ordered TiTa₂.₅Nb₀.₅ [I4/mmm] by PET-OMAD-S (machine-learned potential) -> incompressibility 153 GPa
rubidium yttrium sulfide (RbYS₂) [R-3m] by DFT-LDA -> lowest zone-centre optic mode frequency (negative when imaginary) 86.07 cm^-1
LuScSi [I4/mmm] by DFT (PBEsol) -> density 6.524 g/cm^3, average nearest-neighbour interatomic distance 2.851 angstrom, unit-cell edge length a 4.107 angstrom, lattice parameter c 14.97 angstrom, mean bond length between the Lu site and its 5 nearest neighbours 2.960 angstrom
La-Pt-Cu compound La₂PtCu [Amm2] by HISS -> electronic density of states near the Fermi level (within about 0.2 eV) 0.721 states/eV per atom, Fermi velocity averaged over the Fermi surface 4.331 10⁵ m/s